| crystal | space group | case | method | result |
|---|---|---|---|---|
| CrPt<sub>4</sub> | No. 2 | - | LDA | N(E) within ~0.4 eV of E<sub>F</sub> 1.212 states/eV per atom; highest spin moment of any atom 2.227 μB |
| CrFe<sub>2</sub>Ni<sub>9</sub> | No. 123 | - | PBEsol+SOC | N(E) within ~0.4 eV of E<sub>F</sub> 1.051 states/eV per atom; highest spin moment of any atom 2.895 μB; largest magnitude of the atomic orbital moment μ<sub>L</sub> 0.055 μB |
| Ti8AgPdZn2 | I4/mmm | +0.5% uniaxial strain along [001] | HISS | N(E) within ~0.4 eV of E<sub>F</sub> 0.386 states/eV per atom |
| Ba<sub>2</sub>Mg<sub>6</sub>Si<sub>2</sub>Ge | No. 8 | - | BLYP | N(E) within ~0.4 eV of E<sub>F</sub> 0.376 states/eV per atom |
| PdGe2 | Cmce | - | HISS | N(E) within ~0.4 eV of E<sub>F</sub> 0.281 states/eV per atom |
| CGe13Si2 | P3m1 | - | TASK | N(E) within ~0.4 eV of E<sub>F</sub> 0.042 states/eV per atom |
| Ti<sub>2</sub>Ta<sub>3</sub>Si<sub>4</sub> | No. 14 | - | LDA | N(E) within ~0.4 eV of E<sub>F</sub> 0.452 states/eV per atom |
| Fe<sub>2</sub>Co<sub>2</sub>Pd<sub>4</sub>As<sub>3</sub>P | No. 42 | +2.4% [010]/[001] shear strain | optB88-vdW | N(E) within ~0.4 eV of E<sub>F</sub> 0.833 states/eV per atom |